formula	symmetry	case	functional	remark	result
Fe3Co2Pt	No. 164	(10-10) face, 14.0 Å film	DFT (PBEsol)	-	work function 4.45 eV
VMnCoSi	No. 216	(110) face, 7.9 Å film	DFT (PBEsol)	-	density of states within about 0.2 eV of the Fermi level 0.763 states/eV per atom; spin polarisation near the Fermi level -0.82 %; largest spin moment on one atom 0.231 μB
Ba4Ta2O9	P63/m	Br substituting for O (4-fold site), 1 in 18	r2SCAN+rVV10	doubtful: differences from other cells or methods may come from unequal k-meshes, smearings or other settings	largest spin moment on one atom 0.281 μB
Mo2VReTe8	Imm2	neutral Re-on-Mo antisite, 24-atom cell, from the pure elements	r2SCAN+rVV10	doubtful	formation energy 1.50 eV
Mn3Ir3Co3Pb2Si	No. 44	-	HSE12s	-	theoretical band gap 0.00 eV
MnFe2Pt2Ni5	C2/m	Co substituting for Fe, 1 in 6	HSE06 hybrid DFT	-	density of states within about 0.4 eV of the Fermi level 0.290 states/eV per atom; spin polarisation near the Fermi level -33.30 %; net spin moment of the cell 44.16 μB; largest spin moment on one atom 3.852 μB
Al5Si	No. 189	(10-10) face, 16.9 Å film	r2SCAN+rVV10	doubtful: it includes the strain energy of another functional's geometry	surface energy 1.21 J/m²
huntite-type NdAl3B4O12	-	-	r2SCAN meta-GGA	-	largest spin moment on one atom 2.908 μB